First-principles data

Within RPBE//rev-vdW-DF2, the reaction Ru(PF3)* → Ru* + PF3* on Ru(0001) precovered with 5.9 CO per nm² (cell cross-section 1.02 nm^2) (remark: the clean surface's value is doubtful) is found to have a transition-state destabilization relative to the clean surface, both energies referenced to the gas (positive = less stable) of 0.85 eV.
Within RPBE//rev-vdW-DF2, MoOCl4* → MoOCl3* + Cl* on Mo(110) precovered with 3.6 C2H5/nm² (cell cross-section 1.12 nm^2) (remark: the layer rearranges into a higher form than its reference, and a lower one may exist; the clean surface's value is doubtful; the top lies below the separated reactants or products) is found to have a transition-state destabilization relative to the clean surface, both energies referenced to the gas (positive = less stable) of 1.03 eV.